Calculated properties

[MACE-MPA-0 (machine-learned potential)] Al3BSb2As2 [Pmm2, no. 25]: shear modulus (Hill average) = 26.40 GPa, Young's modulus (Hill average) = 70.12 GPa, Poisson's ratio (Hill average) = 0.328, Vickers hardness (empirical estimate) = 3.987 GPa, longitudinal speed of sound in a polycrystal = 4.923 km/s, transverse speed of sound in a polycrystal = 2.492 km/s
[DFT (LDA)] trigonal Te [P3_121, no. 152]: shear modulus (Hill average) = 23.94 GPa, Young's modulus (Hill average) = 60.88 GPa, elastic constant C11 = 67.32 GPa, elastic constant C12 = 19.44 GPa, elastic constant C13 = 39.72 GPa, elastic constant C33 = 78.71 GPa; vs experimental value: shear modulus 16.7 GPa (A8), Young's modulus 41.4 GPa, C11 33 GPa (single crystal), C12 8.6 GPa (trigonal, adiabatic), C13 24.5 GPa (single crystal), C33 70.8 GPa (single crystal)
[PET-MAD-S 1.6+D3(BJ) (machine-learned potential)] HfPtS4 [P2/m, no. 10]: shear modulus (Hill average) = 24.31 GPa, Young's modulus (Hill average) = 60.47 GPa, Poisson's ratio (Hill average) = 0.244
[MACE-MPA-0 (machine-learned potential)] CoNiCu2 [Pmm2, no. 25]: shear modulus (Hill average) = 70.22 GPa, Young's modulus (Hill average) = 183.8 GPa, Poisson's ratio (Hill average) = 0.309, longitudinal speed of sound in a polycrystal = 5.339 km/s, transverse speed of sound in a polycrystal = 2.808 km/s, elastic Debye temperature = 415.3 K